First-principles data

An O atom (bonded to 2 In and 1 Zn; 3.95 Å from the defect) at an O vacancy (charge 0; the missing O was bonded to 4 In; nearest metals In at 1.8 Å, In at 2.0 Å, In at 2.4 Å, In at 2.7 Å and In at 3.9 Å) in non-crystalline In–Ga–Zn oxide with [In]:[Ga]:[Zn] = 10:1:1 was studied in DFT-r2SCAN (remark: not checked against measurements; a learned potential made the glass; with the core hole its sign may differ), where its ΔE_B(O 1s, initial state) with respect to the pristine-film O average equals 0.23 eV and its initial-state ΔBE(O 1s) vs. the same atom without the defect equals 0.29 eV.

Within DFT-r2SCAN, an O atom (neighbours In at 2.06 Å (which has 6 O), In at 2.09 Å (6 O), In at 2.12 Å (6 O); 3.69 Å from the defect) at an O vacancy holding one H (charge -1; as H on metal; the missing O was bonded to 2 In and 2 Zn; nearest metals Zn at 2.1 Å, Zn at 2.2 Å, In at 2.5 Å, In at 2.5 Å and In at 3.2 Å) in a-InZnO (In:Zn = 2:1) (remark: not checked against measurements; a learned potential made the glass; the structure isn't a minimum in HSE06; it may ionize in a larger cell; metals trap two of the electrons, and in HSE06 such forms are almost never as stable as charge +1; includes a lasting rearrangement of the glass; without the cell's charged background, about 0.2 eV higher per unit of positive charge; with the core hole its sign may differ) is found to have a ΔE_B(O 1s, initial state) with respect to the pristine-film O average of -0.41 eV and an initial-state ΔBE(O 1s) vs. the same atom without the defect of -0.77 eV.

Within DFT-r2SCAN, an O atom (bonded to 2 In and 1 Ga; 3.34 Å from the defect) at interstitial H (charge -1; as H on metal; nearest metals Zn at 1.7 Å, Ga at 1.7 Å, Zn at 2.6 Å, Ga at 3.2 Å and In at 3.3 Å) in non-crystalline In–Ga–Zn oxide with [In]:[Ga]:[Zn] = 1:1:2 (remark: not checked against measurements; a learned potential made the glass; usually not the lowest form at this charge; includes a lasting rearrangement of the glass; without the cell's charged background, about 0.2 eV higher per unit of positive charge; with the core hole its sign may differ) is found to have a ΔE_B(O 1s, initial state) with respect to the pristine-film O average of 0.09 eV and an initial-state ΔBE(O 1s) vs. the same atom without the defect of 0.12 eV.

Within DFT-r2SCAN, an O atom (bonded to 2 In and 1 Ga; 2.82 Å from the defect) at interstitial H (charge -1; as H on metal; nearest metals Ga at 1.8 Å, In at 2.1 Å, In at 2.4 Å, In at 3.3 Å and Ga at 3.5 Å) in a-InGaO (In:Ga = 1:2) (remark: not checked against measurements; a learned potential made the glass; usually not the lowest form at this charge; includes a lasting rearrangement of the glass; without the cell's charged background, about 0.2 eV higher per unit of positive charge; with the core hole its sign may differ) is found to have a ΔE_B(O 1s, initial state) with respect to the pristine-film O average of -0.24 eV and an initial-state ΔBE(O 1s) vs. the same atom without the defect of 0.38 eV.

Within DFT-r2SCAN, an O atom (bonded to 4 In; 2.73 Å from the defect) at an O vacancy holding one H (charge -1; as H on metal; the missing O was bonded to 2 In and 2 Zn; nearest metals Zn at 1.9 Å, In at 2.1 Å, Zn at 2.4 Å, In at 2.5 Å and Zn at 2.9 Å) in a-InZnO (In:Zn = 1:2) (remark: not checked against measurements; a learned potential made the glass; it may ionize in a larger cell; metals trap two of the electrons, and in HSE06 such forms are almost never as stable as charge +1; includes a lasting rearrangement of the glass; without the cell's charged background, about 0.2 eV higher per unit of positive charge; with the core hole its sign may differ) is found to have a ΔE_B(O 1s, initial state) with respect to the pristine-film O average of 0.10 eV and an initial-state ΔBE(O 1s) vs. the same atom without the defect of 0.19 eV.

Within DFT-r2SCAN, an O atom (bonded to 3 Ga; 3.43 Å from the defect) at an O vacancy (charge +2; the missing O was bonded to 3 Ga; nearest metals Ga at 2.5 Å, Ga at 3.3 Å, Zn at 3.3 Å, Zn at 3.4 Å and Ga at 3.5 Å) in a-GaZnO (Ga:Zn = 2:1) (remark: not checked against measurements; a learned potential made the glass; includes a lasting rearrangement of the glass; without the cell's charged background, about 0.2 eV higher per unit of positive charge; with the core hole its sign may differ) is found to have a ΔE_B(O 1s, initial state) with respect to the pristine-film O average of 0.81 eV and an initial-state ΔBE(O 1s) vs. the same atom without the defect of 0.42 eV.

An O atom (bonded to 1 Ga and 3 Zn; 3.37 Å from the defect) at an O vacancy (charge +2; the missing O was bonded to 4 Zn; nearest metals Zn at 2.2 Å, Zn at 2.6 Å, Zn at 2.8 Å, Ga at 3.1 Å and Zn at 3.3 Å) in amorphous Ga-Zn oxide (Ga:Zn = 1:2) was studied in DFT-r2SCAN (remark: not checked against measurements; a learned potential made the glass; includes a lasting rearrangement of the glass; without the cell's charged background, about 0.2 eV higher per unit of positive charge; with the core hole its sign may differ), where its ΔE_B(O 1s, initial state) with respect to the pristine-film O average equals -0.02 eV and its initial-state ΔBE(O 1s) vs. the same atom without the defect equals 0.12 eV.

An O atom (bonded to 1 Ga and 3 Zn; 3.10 Å from the defect) at an O vacancy (charge 0; the missing O was bonded to 2 In and 2 Zn; nearest metals Zn at 1.4 Å, In at 1.8 Å, Zn at 2.3 Å, In at 3.1 Å and Zn at 3.2 Å) in non-crystalline In–Ga–Zn oxide with [In]:[Ga]:[Zn] = 1:3:2 was studied in DFT-r2SCAN (remark: not checked against measurements; a learned potential made the glass; with the core hole its sign may differ), where its ΔE_B(O 1s, initial state) with respect to the pristine-film O average equals 0.50 eV and its initial-state ΔBE(O 1s) vs. the same atom without the defect equals -0.07 eV.

Within DFT-r2SCAN, an O atom (bonded to 2 In and 1 Zn; 3.95 Å from the defect) at an O vacancy with one H 3.7 Å away (charge -1; as H on metal; the missing O was bonded to 1 In, 1 Ga and 1 Zn; the metals nearest to the vacant site are In at 2.2 Å, In at 2.6 Å, Ga at 3.3 Å, Zn at 3.6 Å and Ga at 3.8 Å) in non-crystalline In–Ga–Zn oxide with [In]:[Ga]:[Zn] = 2:1:1 (remark: not checked against measurements; a learned potential made the glass; it may ionize in a larger cell; metals trap two of the electrons, and in HSE06 such forms are almost never as stable as charge +1; includes a lasting rearrangement of the glass; without the cell's charged background, about 0.2 eV higher per unit of positive charge; with the core hole its sign may differ) is found to have a ΔE_B(O 1s, initial state) with respect to the pristine-film O average of -0.20 eV and an initial-state ΔBE(O 1s) vs. the same atom without the defect of 0.02 eV.

An O atom (bonded to 3 Ga; 2.55 Å from the defect) at an O vacancy holding one H (charge -1; as H on metal; the missing O was bonded to 3 Ga; nearest metals Ga at 1.7 Å, Ga at 1.8 Å, Ga at 2.2 Å, In at 3.2 Å and Ga at 3.4 Å) in a-InGaO (In:Ga = 1:5) was studied in DFT-r2SCAN (remark: not checked against measurements; a learned potential made the glass; metals trap two of the electrons, and in HSE06 such forms are almost never as stable as charge +1; without the cell's charged background, about 0.2 eV higher per unit of positive charge; with the core hole its sign may differ), where its ΔE_B(O 1s, initial state) with respect to the pristine-film O average equals 0.51 eV and its initial-state ΔBE(O 1s) vs. the same atom without the defect equals -0.05 eV.

An O atom (bonded to 2 In and 2 Ga; to 1 In and 2 Ga without the defect; 2.63 Å from the defect) at interstitial H (charge -1; as H on metal; nearest metals Ga at 1.6 Å, In at 2.3 Å, Zn at 2.7 Å, In at 2.8 Å and In at 3.3 Å) in non-crystalline In–Ga–Zn oxide with [In]:[Ga]:[Zn] = 3:2:1 was studied in DFT-r2SCAN (remark: not checked against measurements; a learned potential made the glass; usually not the lowest form at this charge; without the cell's charged background, about 0.2 eV higher per unit of positive charge; with the core hole its sign may differ), where its ΔE_B(O 1s, initial state) with respect to the pristine-film O average equals 0.11 eV and its initial-state ΔBE(O 1s) vs. the same atom without the defect equals 0.01 eV.

An O atom (neighbours In at 2.05 Å (which has 5 O), In at 2.09 Å (6 O), In at 2.13 Å (6 O); 2.41 Å from the defect) at interstitial H (charge -1; as H on metal; nearest metals Zn at 1.7 Å, In at 1.9 Å, In at 2.2 Å, In at 2.8 Å and In at 3.2 Å) in non-crystalline In–Ga–Zn oxide with [In]:[Ga]:[Zn] = 3:1:2 was studied in DFT-r2SCAN (remark: not checked against measurements; a learned potential made the glass; usually not the lowest form at this charge; without the cell's charged background, about 0.2 eV higher per unit of positive charge; with the core hole its sign may differ), where its ΔE_B(O 1s, initial state) with respect to the pristine-film O average equals -0.46 eV and its initial-state ΔBE(O 1s) vs. the same atom without the defect equals -0.42 eV.

An O atom (neighbours Ga at 1.89 Å (which has 4 O), Zn at 1.96 Å (4 O), Zn at 2.07 Å (4 O), In at 2.38 Å (3 O); 3.18 Å from the defect) at an O vacancy (charge 0; the missing O was bonded to 2 In and 2 Zn; nearest metals In at 1.6 Å, Zn at 1.8 Å, In at 2.3 Å, Zn at 2.5 Å and Zn at 3.4 Å) in amorphous In-Ga-Zn oxide (In:Ga:Zn = 2:1:3) was studied in DFT-r2SCAN (remark: not checked against measurements; a learned potential made the glass; with the core hole its sign may differ), where its ΔE_B(O 1s, initial state) with respect to the pristine-film O average equals 0.20 eV and its initial-state ΔBE(O 1s) vs. the same atom without the defect equals -0.47 eV.

Within DFT-r2SCAN, an O vacancy (charge +2) in a-InZnO (In:Zn = 5:1) (remark: not checked against measurements; a learned potential made the glass; without the cell's charged background, about 0.2 eV higher per unit of positive charge; with the core hole its sign may differ; some sites aren't minima in HSE06; some sites include a lasting rearrangement of the glass) is found to have an average over 34 defect sites of the mean initial-state O 1s core-level binding-energy shift of O atoms within 4 Å of the defect, relative to the same atoms without the defect of 0.17 eV, an initial-state O 1s BE shift (avg. over O within 4 Å of the defect vs. same atoms without it, min. of 34 sites) of -0.13 eV and an initial-state O 1s ⟨E_B(with defect) − E_B(without defect)⟩ over the same O atoms within 4 Å of the defect (maximum of 34 sites) of 0.34 eV.

Within DFT-r2SCAN, an O atom (bonded to 3 Ga; 3.19 Å from the defect) at interstitial H (charge +1; as a hydroxyl; nearest metals Ga at 2.4 Å, Ga at 2.5 Å, Ga at 2.5 Å, Ga at 2.6 Å and In at 3.2 Å) in amorphous In-Ga oxide (In:Ga = 1:1) (remark: not checked against measurements; a learned potential made the glass; without the cell's charged background, about 0.2 eV higher per unit of positive charge; with the core hole its sign may differ) is found to have a ΔE_B(O 1s, initial state) with respect to the pristine-film O average of 0.05 eV and an initial-state ΔBE(O 1s) vs. the same atom without the defect of 0.04 eV.

An O atom (bonded to 3 In and 1 Zn; 2.89 Å from the defect) at interstitial H (charge -1; as a hydroxyl; nearest metals In at 2.6 Å, In at 2.7 Å, In at 2.8 Å, Zn at 3.2 Å and In at 3.2 Å) in non-crystalline In–Ga–Zn oxide with [In]:[Ga]:[Zn] = 4:1:1 was studied in DFT-r2SCAN (remark: not checked against measurements; a learned potential made the glass; it may ionize in a larger cell; metals trap two of the electrons, and in HSE06 such forms are almost never as stable as charge +1; without the cell's charged background, about 0.2 eV higher per unit of positive charge; with the core hole its sign may differ), where its ΔE_B(O 1s, initial state) with respect to the pristine-film O average equals 0.18 eV and its initial-state ΔBE(O 1s) vs. the same atom without the defect equals -0.03 eV.

An O atom (bonded to 2 In and 1 Ga; 3.30 Å from the defect) at an O vacancy (charge +2; the missing O was bonded to 3 In and 1 Zn; nearest metals In at 2.2 Å, In at 2.4 Å, Zn at 2.7 Å, In at 2.7 Å and Zn at 2.9 Å) in amorphous In-Ga-Zn oxide (In:Ga:Zn = 3:1:1) was studied in DFT-r2SCAN (remark: not checked against measurements; a learned potential made the glass; without the cell's charged background, about 0.2 eV higher per unit of positive charge; with the core hole its sign may differ), where its ΔE_B(O 1s, initial state) with respect to the pristine-film O average equals -0.05 eV and its initial-state ΔBE(O 1s) vs. the same atom without the defect equals -0.03 eV.

Within DFT-r2SCAN, an O atom (bonded to 1 In and 3 Zn; 3.82 Å from the defect) at interstitial H (charge -1; as a hydroxyl; nearest metals Zn at 2.4 Å, Zn at 2.4 Å, In at 2.6 Å, Zn at 2.7 Å and In at 2.9 Å) in a-InZnO (In:Zn = 1:5) (remark: not checked against measurements; a learned potential made the glass; it may ionize in a larger cell; metals trap two of the electrons, and in HSE06 such forms are almost never as stable as charge +1; without the cell's charged background, about 0.2 eV higher per unit of positive charge; with the core hole its sign may differ) is found to have a ΔE_B(O 1s, initial state) with respect to the pristine-film O average of 0.00 eV and an initial-state ΔBE(O 1s) vs. the same atom without the defect of -0.07 eV.

Within DFT-r2SCAN, an O atom (bonded to 3 In and 1 Zn; 2.87 Å from the defect) at an O vacancy holding one H (charge -1; as H on metal; the missing O was bonded to 3 In; nearest metals In at 2.1 Å, In at 2.2 Å, In at 2.3 Å, Zn at 3.1 Å and Zn at 3.2 Å) in amorphous In-Zn oxide (In:Zn = 1:1) (remark: not checked against measurements; a learned potential made the glass; it may ionize in a larger cell; metals trap two of the electrons, and in HSE06 such forms are almost never as stable as charge +1; without the cell's charged background, about 0.2 eV higher per unit of positive charge; with the core hole its sign may differ) is found to have a ΔE_B(O 1s, initial state) with respect to the pristine-film O average of 0.21 eV and an initial-state ΔBE(O 1s) vs. the same atom without the defect of 0.07 eV.

An O atom (bonded to 3 Ga; to 2 Ga and 1 Zn without the defect; 2.29 Å from the defect) at an O vacancy holding two H (charge +2; as one H on metal and a hydroxyl; the missing O was bonded to 3 Ga; nearest metals Ga at 1.9 Å, Ga at 2.0 Å, Ga at 2.1 Å, Zn at 3.0 Å and Ga at 3.1 Å) in a-GaZnO (Ga:Zn = 5:1) was studied in DFT-r2SCAN (remark: not checked against measurements; a learned potential made the glass; without the cell's charged background, about 0.2 eV higher per unit of positive charge; with the core hole its sign may differ), where its ΔE_B(O 1s, initial state) with respect to the pristine-film O average equals 0.67 eV and its initial-state ΔBE(O 1s) vs. the same atom without the defect equals 0.94 eV.

An O atom (bonded to 2 In and 2 Ga; 2.94 Å from the defect) at an O vacancy (charge 0; the missing O was bonded to 2 Ga and 1 Zn; nearest metals Ga at 1.5 Å, Ga at 1.6 Å, Zn at 2.2 Å, Zn at 3.6 Å and Zn at 3.6 Å) in non-crystalline In–Ga–Zn oxide with [In]:[Ga]:[Zn] = 1:4:1 was studied in DFT-r2SCAN (remark: not checked against measurements; a learned potential made the glass; with the core hole its sign may differ), where its ΔE_B(O 1s, initial state) with respect to the pristine-film O average equals 0.51 eV and its initial-state ΔBE(O 1s) vs. the same atom without the defect equals -0.13 eV.

Within DFT-r2SCAN, an O atom (bonded to 3 Ga; 3.98 Å from the defect) at interstitial H (charge +1; as a hydroxyl; nearest metals Zn at 2.4 Å, Ga at 2.5 Å, Zn at 2.6 Å, Ga at 2.6 Å and Zn at 2.8 Å) in a-GaZnO (Ga:Zn = 1:5) (remark: not checked against measurements; a learned potential made the glass; without the cell's charged background, about 0.2 eV higher per unit of positive charge; with the core hole its sign may differ) is found to have a ΔE_B(O 1s, initial state) with respect to the pristine-film O average of 0.29 eV and an initial-state ΔBE(O 1s) vs. the same atom without the defect of 0.00 eV.

An O atom (bonded to 1 In, 1 Ga and 1 Zn; 2.84 Å from the defect) at an O vacancy with one H 3.5 Å away (charge -1; as H on metal; the missing O was bonded to 3 In and 1 Zn; the metals nearest to the vacant site are Zn at 1.5 Å, Zn at 1.7 Å, Zn at 1.8 Å, Zn at 2.4 Å and Zn at 3.2 Å) in amorphous InGaZnO4 was studied in DFT-r2SCAN (remark: not checked against measurements; a learned potential made the glass; metals trap two of the electrons, and in HSE06 such forms are almost never as stable as charge +1; includes a lasting rearrangement of the glass; without the cell's charged background, about 0.2 eV higher per unit of positive charge; with the core hole its sign may differ), where its ΔE_B(O 1s, initial state) with respect to the pristine-film O average equals -0.47 eV and its initial-state ΔBE(O 1s) vs. the same atom without the defect equals -0.09 eV.

Within DFT-r2SCAN, an O atom (bonded to 2 In and 2 Zn; 2.91 Å from the defect) at an O vacancy holding one H (charge -1; as H on metal; the missing O was bonded to 4 In; nearest metals In at 1.5 Å, In at 2.1 Å, In at 2.2 Å, In at 2.5 Å and Zn at 3.7 Å) in non-crystalline In–Ga–Zn oxide with [In]:[Ga]:[Zn] = 5:1:6 (remark: not checked against measurements; a learned potential made the glass; it may ionize in a larger cell; metals trap two of the electrons, and in HSE06 such forms are almost never as stable as charge +1; without the cell's charged background, about 0.2 eV higher per unit of positive charge; with the core hole its sign may differ) is found to have a ΔE_B(O 1s, initial state) with respect to the pristine-film O average of 0.26 eV and an initial-state ΔBE(O 1s) vs. the same atom without the defect of 0.17 eV.